We ran r2SCAN+rVV10 on ThTi2O6 (thorium titanate) (C2/c, No. 15) (-0.5% uniaxial strain along [010]) and found that its mh* (harmonic average over directions) is 2.383 m0. When Ti2CrN3 (P-3m1) (+4.5% uniaxial strain along [0001]) is calculated with PBE, the average DOS within approximately ±0.2 eV of the Fermi level is 0.476 states/eV per atom, the spin polarization near EF is 10.12 %, the max. atomic spin moment ms is 2.425 μ_B, the strain energy is 19.50 meV atom⁻¹ and the uniaxial tensile stress (negative in compression) is 15.56 GPa. In experiments on unstrained TaNO (P21/c), the band gap is 2.5 eV. We ran HSE06@PBE on β-TaNO (P21/c) (+1.6% biaxial strain in the (010) plane, other dimensions held) and found that its theoretical energy gap is 3.26 eV. When Sb (Pm-3m) is calculated with LDA (remark: doubtful), the average DOS within approximately ±0.2 eV of the Fermi level is 0.490 states/eV per atom.